amorphous In-Ga-Zn-O (In:Ga:Zn = 4:2:3), Zn atom (bonded to 4 O; 3.92 Å from the defect) at interstitial H (charge -1; as H on metal; nearest metals In at 1.8 Å, In at 2.0 Å, Ga at 2.1 Å, In at 2.6 Å and In at 3.5 Å) by LAK on r2SCAN geometries (remark: such values missed their lab check; a learned potential made the glass; usually not the lowest form at this charge) -> ⁶⁷Zn quadrupole coupling constant (C_Q) -17.9 MHz
InGaZnO4 in the amorphous phase, Zn atom (bonded to 4 O; 3.94 Å from the defect) at an O vacancy holding one H (charge +1; as H on metal; the missing O was bonded to 1 In and 3 Zn; nearest metals Zn at 1.8 Å, Zn at 2.0 Å, In at 2.2 Å, Zn at 2.6 Å and Ga at 3.3 Å) by LAK on r2SCAN geometries (remark: such values missed their lab check; a learned potential made the glass) -> ⁶⁷Zn quadrupole coupling constant (C_Q) 25.6 MHz
a-Ga-Zn-O (cation ratio Ga:Zn = 1:1), Zn atom (bonded to 4 O; to 5 O without the defect; 2.20 Å from the defect) at an O vacancy (charge 0; the missing O was bonded to 1 Ga and 2 Zn; nearest metals Ga at 1.4 Å, Zn at 1.6 Å, Zn at 2.2 Å, Ga at 3.1 Å and Ga at 3.5 Å) by r²SCAN (remark: such values missed their lab check; a learned potential made the glass) -> ⁶⁷Zn quadrupole coupling constant (C_Q) -25.4 MHz, quadrupolar asymmetry parameter ηQ 0.69
amorphous In-Ga-Zn-O (In:Ga:Zn = 1:1:4), Zn atom (bonded to 4 O; 3.76 Å from the defect) at an O vacancy holding one H (charge +1; as H on metal; the missing O was bonded to 1 Ga and 3 Zn; nearest metals Ga at 1.7 Å, Zn at 1.9 Å, Zn at 2.5 Å, Zn at 2.6 Å and Zn at 3.2 Å) by LAK on r2SCAN geometries (remark: such values missed their lab check; a learned potential made the glass; includes a lasting rearrangement of the glass) -> ⁶⁷Zn quadrupole coupling constant (C_Q) 26.8 MHz
amorphous In-Ga-Zn oxide (In:Ga:Zn = 1:1:2), Zn atom (bonded to 4 O; 3.56 Å from the defect) at an O vacancy (charge +2; the missing O was bonded to 1 In and 3 Zn; nearest metals Zn at 2.0 Å, Zn at 2.0 Å, Zn at 2.3 Å, In at 2.4 Å and In at 3.3 Å) by LAK on r2SCAN geometries (remark: such values missed their lab check; a learned potential made the glass; includes a lasting rearrangement of the glass) -> ⁶⁷Zn quadrupole coupling constant (C_Q) 13.0 MHz
amorphous In-Ga-Zn-O (In:Ga:Zn = 1:3:6), Zn atom (bonded to 5 O; to 4 O without the defect; 3.00 Å from the defect) at an O vacancy (charge 0; the missing O was bonded to 2 Ga and 1 Zn; nearest metals Ga at 1.3 Å, Ga at 1.3 Å, Zn at 3.0 Å, Zn at 3.0 Å and Zn at 3.5 Å) by r²SCAN (remark: such values missed their lab check; a learned potential made the glass; includes a lasting rearrangement of the glass) -> ⁶⁷Zn quadrupole coupling constant (C_Q) 17.8 MHz, quadrupolar asymmetry parameter ηQ 0.33
amorphous In-Zn oxide (In:Zn = 5:1), Zn atom (bonded to 5 O; 3.50 Å from the defect) at an O vacancy holding one H (charge +1; as H on metal; the missing O was bonded to 3 In; nearest metals In at 2.1 Å, In at 2.3 Å, In at 2.5 Å, In at 3.1 Å and In at 3.2 Å) by r²SCAN (remark: such values missed their lab check; a learned potential made the glass) -> ⁶⁷Zn quadrupole coupling constant (C_Q) 32.1 MHz, quadrupolar asymmetry parameter ηQ 0.81
amorphous In-Ga-Zn oxide (In:Ga:Zn = 5:1:3), Zn atom (bonded to 5 O at 2.01 to 2.11 Å), defect-free, quenched sample 3 by r2SCAN with semicore states (remark: such values missed their lab check; a learned potential made the glass) -> ⁶⁷Zn quadrupole coupling constant (C_Q) 21.5 MHz
amorphous In-Zn oxide (In:Zn = 1:1), Zn atom (bonded to 4 O; 3.84 Å from the defect) at an O vacancy holding two H (charge +2; as one H on metal and a hydroxyl; the missing O was bonded to 2 In and 1 Zn; nearest metals Zn at 1.9 Å, In at 2.0 Å, In at 2.3 Å, In at 3.2 Å and In at 3.4 Å) by r²SCAN (remark: such values missed their lab check; a learned potential made the glass) -> ⁶⁷Zn quadrupole coupling constant (C_Q) 24.1 MHz, quadrupolar asymmetry parameter ηQ 0.47
a-In-Zn-O (cation ratio In:Zn = 1:3), Zn atom (bonded to 5 O; 3.41 Å from the defect) at an O vacancy holding one H (charge -1; as H on metal; the missing O was bonded to 1 In and 3 Zn; nearest metals Zn at 1.5 Å, Zn at 1.7 Å, Zn at 1.8 Å, Zn at 2.6 Å and Zn at 2.9 Å) by LAK on r2SCAN geometries (remark: such values missed their lab check; a learned potential made the glass; metals trap two of the electrons, and in HSE06 such forms are almost never as stable as charge +1) -> ⁶⁷Zn quadrupole coupling constant (C_Q) 10.2 MHz
amorphous In-Ga-Zn-O (In:Ga:Zn = 4:1:1), Zn atom (bonded to 4 O at 1.92 to 2.04 Å), pristine structure from quench run 1 by HSE06 on r2SCAN geometries (remark: such values missed their lab check; a learned potential made the glass) -> ⁶⁷Zn quadrupole coupling constant (C_Q) -17.5 MHz
amorphous In-Ga-Zn-O (In:Ga:Zn = 10:1:1), Zn atom (bonded to 5 O; 3.46 Å from the defect) at interstitial H (charge -1; as H on metal; nearest metals In at 1.8 Å, In at 1.9 Å, Ga at 3.1 Å, Ga at 3.3 Å and In at 3.3 Å) by LAK on r2SCAN geometries (remark: such values missed their lab check; a learned potential made the glass; usually not the lowest form at this charge; includes a lasting rearrangement of the glass) -> ⁶⁷Zn quadrupole coupling constant (C_Q) 14.3 MHz
amorphous In-Ga-Zn-O (In:Ga:Zn = 1:3:2), Zn atom (bonded to 4 O; 3.45 Å from the defect) at interstitial H (charge -1; as a hydroxyl; nearest metals Zn at 2.5 Å, In at 2.7 Å, Ga at 2.8 Å, In at 2.8 Å and In at 3.0 Å) by r²SCAN (remark: such values missed their lab check; a learned potential made the glass; metals trap two of the electrons, and in HSE06 such forms are almost never as stable as charge +1; includes a lasting rearrangement of the glass) -> ⁶⁷Zn quadrupole coupling constant (C_Q) -30.2 MHz, quadrupolar asymmetry parameter ηQ 0.71
amorphous In-Ga-Zn oxide (In:Ga:Zn = 5:1:6), Zn atom (neighbours O at 1.87, 1.89 and 1.99 Å; nearest metal Zn at 2.66 Å; 2.62 Å from the defect) at an O vacancy (charge +2; the missing O was bonded to 2 In and 2 Zn; nearest metals In at 2.5 Å, Zn at 2.6 Å, Zn at 2.6 Å, Zn at 2.6 Å and In at 2.7 Å) by r²SCAN (remark: such values missed their lab check; a learned potential made the glass) -> ⁶⁷Zn quadrupole coupling constant (C_Q) 47.6 MHz, quadrupolar asymmetry parameter ηQ 0.58
amorphous In-Ga-Zn-O (In:Ga:Zn = 3:1:2), Zn atom (bonded to 4 O at 1.92 to 2.00 Å), pristine structure from quench run 5 by HSE06 on r2SCAN geometries (remark: such values missed their lab check; a learned potential made the glass) -> ⁶⁷Zn quadrupole coupling constant (C_Q) 24.9 MHz
a-In-Zn-O (cation ratio In:Zn = 2:1), Zn atom (bonded to 4 O; 3.55 Å from the defect) at interstitial H (charge +1; as a hydroxyl; nearest metals In at 2.6 Å, In at 2.6 Å, Zn at 2.7 Å, Zn at 2.8 Å and Zn at 3.0 Å) by HSE06 on r2SCAN geometries (remark: such values missed their lab check; a learned potential made the glass; includes a lasting rearrangement of the glass) -> ⁶⁷Zn quadrupole coupling constant (C_Q) -30.5 MHz
a-Ga-Zn-O (cation ratio Ga:Zn = 1:2), Zn atom (bonded to 4 O; 2.65 Å from the defect) at interstitial H (charge -1; as a hydroxyl; nearest metals Ga at 2.3 Å, Zn at 2.3 Å, Zn at 2.4 Å, Zn at 2.6 Å and Zn at 2.7 Å) by LAK on r2SCAN geometries (remark: such values missed their lab check; a learned potential made the glass; metals trap two of the electrons, and in HSE06 such forms are almost never as stable as charge +1; includes a lasting rearrangement of the glass) -> ⁶⁷Zn quadrupole coupling constant (C_Q) 24.3 MHz
amorphous In-Ga-Zn-O (In:Ga:Zn = 3:1:1), Zn atom (neighbours O at 1.89, 1.95 and 1.99 Å; H at 1.76 Å; nearest metal Zn at 2.77 Å; 1.76 Å from the defect) at an O vacancy holding one H (charge -1; as H on metal; the missing O was bonded to 2 In and 1 Zn; nearest metals In at 1.6 Å, In at 2.1 Å, In at 2.2 Å, Zn at 2.6 Å and Zn at 3.1 Å) by r²SCAN (remark: such values missed their lab check; a learned potential made the glass; it may ionize in a larger cell; metals trap two of the electrons, and in HSE06 such forms are almost never as stable as charge +1) -> ⁶⁷Zn quadrupole coupling constant (C_Q) -24.2 MHz, quadrupolar asymmetry parameter ηQ 0.85
a-In-Zn-O (cation ratio In:Zn = 1:2), Zn atom (bonded to 4 O at 1.96 to 2.00 Å) (the 2nd highest in coupling of 3 such), pristine structure from quench run 1 by HSE06 on r2SCAN geometries (remark: such values missed their lab check; a learned potential made the glass) -> ⁶⁷Zn quadrupole coupling constant (C_Q) 16.4 MHz